Simulation summary

an O vacancy in amorphous In-Ga-Zn oxide (In:Ga:Zn = 10:1:1), 177-atom sample no. 7, Fermi level at the conduction band minimum, against ½O2 | DFT-r2SCAN (remark: a learned potential made the glass; not checked against measurements; the highest saddle's energy is only estimated; corrected for the glass's own relaxation) | E_form,min + E_mig (long-range), charge +2: 2.29 eV
oxygen vacancy in amorphous mixed In–Ga oxide, metal ratio In:Ga = 1:5, 180-atom sample no. 1, Fermi level at the conduction band minimum, against ½O2 | DD-PBE0 (remark: a learned potential made the glass; not checked against measurements) | E_form,min + E_mig (long-range), charge +2: 5.63 eV
H_i in a melt-quenched a-InGaZnO4 model, dT/dt = -3 K/ps during the quench, 168-atom sample no. 5, Fermi level at the conduction band minimum, against ½H2 | DFT-r2SCAN (remark: a learned potential made the glass; the activation energy is too high, to judge by measurements) | E_form,min + E_mig (long-range), charge +1: 0.12 eV
oxygen vacancy in amorphous mixed In–Zn oxide, metal ratio In:Zn = 1:1, 162-atom sample no. 6, Fermi level at the conduction band minimum, against ½O2 | HSE06 (relaxed in HSE06) (remark: a learned potential made the glass; not checked against measurements) | E_form,min + E_mig (long-range), charge +2: 3.20 eV
interstitial hydrogen in amorphous indium gallium zinc oxide (In:Ga:Zn = 1:3:2), 168-atom sample no. 5, Fermi level at the conduction band minimum, against ½H2 | DFT-r2SCAN (remark: a learned potential made the glass; the activation energy is too high, to judge by measurements) | E_form,min + E_mig (long-range), charge +1: 0.40 eV
interstitial H in amorphous In-Ga-Zn oxide (In:Ga:Zn = 1:3:6), 154-atom sample no. 1, Fermi level at the conduction band minimum, against ½H2 | DD-PBE0 (remark: a learned potential made the glass; the activation energy is too high, to judge by measurements) | E_form,min + E_mig (long-range), charge +1: 0.92 eV
H_i in a-In-Zn-O (In:Zn = 1:3), 153-atom sample no. 7, Fermi level at the conduction band minimum, against ½H2 | DFT-r2SCAN (remark: a learned potential made the glass; the activation energy is too high, to judge by measurements) | E_form,min + E_mig (long-range), charge +1: -0.21 eV
H_i in a-In-Zn-O (In:Zn = 2:1), 168-atom sample no. 8, Fermi level at the conduction band minimum, against ½H2 | DD-PBE0 (remark: a learned potential made the glass; the activation energy is too high, to judge by measurements; corrected for the glass's own relaxation) | E_form,min + E_mig (long-range), charge +1: 0.05 eV
missing oxygen atom in amorphous In-Ga-Zn oxide with In, Ga and Zn in the atomic ratio 1:4:1, mean over samples, Fermi level at the conduction band minimum, against ½O2 | DD-PBE0 (remark: a learned potential made the glass; not checked against measurements) | E_form,min + E_mig (long-range), charge +2: 5.38 eV
H_i in a-Ga-Zn-O (Ga:Zn = 1:1), 162-atom sample no. 4, Fermi level at the conduction band minimum, against ½H2 | DFT-r2SCAN (remark: a learned potential made the glass; the activation energy is too high, to judge by measurements) | E_form,min + E_mig (long-range), charge +1: 0.65 eV
an O vacancy in amorphous In-Ga-Zn oxide (In:Ga:Zn = 5:1:6), 162-atom sample no. 5, Fermi level at the conduction band minimum, against ½O2 | HSE06 (relaxed in HSE06) (remark: a learned potential made the glass; not checked against measurements) | E_form,min + E_mig (long-range), charge +2: 3.20 eV
interstitial H in amorphous In-Ga-Zn oxide (In:Ga:Zn = 1:1:4), 156-atom sample no. 1, Fermi level at the conduction band minimum, against ½H2 | DFT-HSE06 (remark: a learned potential made the glass; the activation energy is too high, to judge by measurements) | E_form,min + E_mig (long-range), charge +1: 0.31 eV
missing oxygen atom in amorphous In-Ga-Zn oxide with In, Ga and Zn in the atomic ratio 4:1:1, 174-atom sample no. 2, Fermi level at the conduction band minimum, against ½O2 | HSE06 (relaxed in HSE06) (remark: a learned potential made the glass; not checked against measurements; the highest saddle's energy is only estimated; corrected for the glass's own relaxation) | E_form,min + E_mig (long-range), charge +2: 3.25 eV
H_i in a-Ga-Zn-O (Ga:Zn = 1:2), 156-atom sample no. 7, Fermi level at the conduction band minimum, against ½H2 | HISS (remark: a learned potential made the glass; the activation energy is too high, to judge by measurements) | E_form,min + E_mig (long-range), charge +1: 1.00 eV
an O vacancy in amorphous In-Ga-Zn oxide (In:Ga:Zn = 2:1:3), 162-atom sample no. 6, Fermi level at the conduction band minimum, against ½O2 | DD-PBE0 (remark: a learned potential made the glass; not checked against measurements) | E_form,min + E_mig (long-range), charge +2: 3.66 eV
an O vacancy in amorphous In-Ga-Zn oxide (In:Ga:Zn = 5:1:3), 168-atom sample no. 2, Fermi level at the conduction band minimum, against ½O2 | DFT-r2SCAN (remark: a learned potential made the glass; not checked against measurements; corrected for the glass's own relaxation) | E_form,min + E_mig (long-range), charge +2: 2.52 eV
an O vacancy in amorphous In-Ga-Zn oxide (In:Ga:Zn = 1:2:1), 171-atom sample no. 1, Fermi level at the conduction band minimum, against ½O2 | HISS (remark: a learned potential made the glass; not checked against measurements) | E_form,min + E_mig (long-range), charge +2: 4.77 eV
missing oxygen atom in amorphous In-Ga-Zn oxide with In, Ga and Zn in the atomic ratio 3:1:2, 168-atom sample no. 4, Fermi level at the conduction band minimum, against ½O2 | HSE06 (relaxed in HSE06) (remark: a learned potential made the glass; not checked against measurements; corrected for the glass's own relaxation) | E_form,min + E_mig (long-range), charge +2: 3.12 eV
H_i in a-In-Ga-O (In:Ga = 2:1), 180-atom sample no. 4, Fermi level at the conduction band minimum, against ½H2 | HSE06 (relaxed in HSE06) (remark: a learned potential made the glass; the activation energy is too high, to judge by measurements) | E_form,min + E_mig (long-range), charge +1: 0.11 eV
H_i in a-In-Zn-O (In:Zn = 5:1), 174-atom sample no. 5, Fermi level at the conduction band minimum, against ½H2 | DFT-HSE06 (remark: a learned potential made the glass; the activation energy is too high, to judge by measurements) | E_form,min + E_mig (long-range), charge +1: -0.24 eV
missing oxygen atom in amorphous In-Ga-Zn oxide with In, Ga and Zn in the atomic ratio 1:1:2, 162-atom sample no. 5, Fermi level at the conduction band minimum, against ½O2 | HISS (remark: a learned potential made the glass; not checked against measurements) | E_form,min + E_mig (long-range), charge +2: 5.25 eV
H_i in a-Ga-Zn-O (Ga:Zn = 5:1), 174-atom sample no. 1, Fermi level at the conduction band minimum, against ½H2 | DD-PBE0 (remark: a learned potential made the glass; the activation energy is too high, to judge by measurements) | E_form,min + E_mig (long-range), charge +1: 1.40 eV
oxygen vacancy in amorphous mixed In–Zn oxide, metal ratio In:Zn = 1:2, 156-atom sample no. 4, Fermi level at the conduction band minimum, against ½O2 | DFT-r2SCAN (remark: a learned potential made the glass; not checked against measurements) | E_form,min + E_mig (long-range), charge +2: 2.42 eV
H_i in a-In-Ga-O (In:Ga = 1:2), 180-atom sample no. 7, Fermi level at the conduction band minimum, against ½H2 | DFT-HSE06 (remark: a learned potential made the glass; the activation energy is too high, to judge by measurements) | E_form,min + E_mig (long-range), charge +1: 0.49 eV
H_i in a-Ga-Zn-O (Ga:Zn = 2:1), mean over samples, Fermi level at the conduction band minimum, against ½H2 | DFT-HSE06 (remark: a learned potential made the glass; the activation energy is too high, to judge by measurements) | E_form,min + E_mig (long-range), charge +1: 0.99 eV
missing oxygen atom in amorphous In-Ga-Zn oxide with In, Ga and Zn in the atomic ratio 2:3:1, 174-atom sample no. 1, Fermi level at the conduction band minimum, against ½O2 | HISS (remark: a learned potential made the glass; not checked against measurements) | E_form,min + E_mig (long-range), charge +2: 4.84 eV
interstitial hydrogen in amorphous indium gallium zinc oxide (In:Ga:Zn = 4:2:3), 168-atom sample no. 2, Fermi level at the conduction band minimum, against ½H2 | DFT-HSE06 (remark: a learned potential made the glass; the activation energy is too high, to judge by measurements) | E_form,min + E_mig (long-range), charge +1: 0.08 eV
O-site vacancy in the amorphous phase of Ga2O3, mean over samples, Fermi level at the conduction band minimum, against ½O2 | HSE06 (relaxed in HSE06) (remark: a learned potential made the glass; not checked against measurements) | E_form,min + E_mig (long-range), charge +2: 5.28 eV
interstitial hydrogen in amorphous In2O3, 180-atom sample no. 4, Fermi level at the conduction band minimum, against ½H2 | HISS (remark: a learned potential made the glass; the activation energy is too high, to judge by measurements) | E_form,min + E_mig (long-range), charge +1: 0.02 eV
interstitial H in amorphous Ga-Zn oxide (Ga:Zn = 1:5), mean over samples, Fermi level at the conduction band minimum, against ½H2 | DFT-HSE06 (remark: a learned potential made the glass; the activation energy is too high, to judge by measurements) | E_form,min + E_mig (long-range), charge +1: 0.45 eV